DFT results

At the PBEsol ΔSCF on r2SCAN+rVV10 geometries level, a surface Al atom (bonded to 3 N, and to C of the adsorbate; 0.1 Å above the adsorbate-free surface's top heavy atom) beside intact adsorbed AlEt3 on bare AlN(10-10) (coverage 1.08 per nm²) (remark: its lab check passed, but had no case like this; partly dissociated, with a bond stretched by over 18%; at best metastable, as a reacted form is lower) shows a XPS chemical shift of Al 2p3/2 from the substrate component of 0.54 eV.